Simulation summary

1. Nd3SbSe2 (010) (space group Immm): r2SCAN surface formation energy 0.52 J/m²
2. Hf3Ge (hafnium germanide) (space group P42/n), (201)-oriented surface: r²SCAN+rVV10 surface formation energy 2.35 J/m²
3. MgGa2S4 (magnesium gallium sulfide) (space group Imma), (011)-oriented surface: r2SCAN (remark: perhaps lowered by a distortion) surface formation energy 0.24 J/m²
4. inverse spinel Fe2MgO4 (110) (space group P4122): r²SCAN+U surface formation energy 1.47 J/m²
5. InMg2SbO6 (10-17) (space group R3): r2SCAN (remark: may be polar) surface formation energy 1.62 J/m²
6. GdNiSi2 (gadolinium nickel silicide) (space group Cmcm), (111)-oriented surface: r2SCAN surface formation energy 1.56 J/m²
7. Ti-Nb-Zn compound Ti2NbZn (space group Fm-3m), (110)-oriented surface: r2SCAN surface formation energy 1.98 J/m²
8. La6SbI8 (0001) (space group R-3): r²SCAN+rVV10 surface formation energy 0.10 J/m²
9. MgCaSrSi2O7 (10-2) (space group P21): r2SCAN (remark: perhaps lowered by a distortion) surface formation energy 1.15 J/m²
10. Rh-Hf-Al compound Rh2HfAl (space group I4/mmm), (112)-oriented surface: r2SCAN surface formation energy 1.87 J/m²
11. KSr2Si3O9H (100) (space group P-1): r2SCAN surface formation energy 0.60 J/m²
12. Sr4Sn3O10 (strontium tin oxide) (space group I4/mmm), (110)-oriented surface: r2SCAN surface formation energy 1.26 J/m²